- α-cristobalite SiO2(101) with 4.9 single silanols per nm², reaction O-H* + SiMe2(NMe2)2 → O-SiMe2(NMe2)* + HNMe2 (first ligand exchange), 1.63 nm² cell: rev-vdW-DF2//r²SCAN+rVV10 (remark: not checked against measurements; includes a rearrangement after desorption; the by-product is still bonded) desorption energy of the volatile product -0.52 eV